DFT results

r²SCAN+U run on LaCu3Ni4O12 (Im-3) finished: CIELAB lightness L* = 60, a* = 10, colour coordinate b* = 1, chroma (C*_ab) = 10
DFT-r2SCAN run on Pt7SnP2 (I4/mmm) finished: number of 5d electrons per platinum atom in filled states = 8.9, E_F-referenced center of mass of the occupied Pt 5d partial DOS = -4.10 eV, number of 5s electrons per tin atom in filled states = 1.4, E_F-referenced center of mass of the occupied Sn 5s partial DOS = -8.52 eV, number of 5p electrons per tin atom in filled states = 2.6, E_F-referenced center of mass of the occupied Sn 5p partial DOS = -5.45 eV
DFT-r2SCAN run on La3Co2Cu (P21/c) finished: DOS at E_F = 0.63 per eV per atom
DFT-r2SCAN run on Co10AlB3 (Fm-3m) finished: mean atoms-in-molecules (AIM) basin volume for Co = 11.1 Å3, mean atoms-in-molecules (AIM) basin volume for Al = 5.7 Å3, mean atoms-in-molecules (AIM) basin volume for B = 7.4 Å3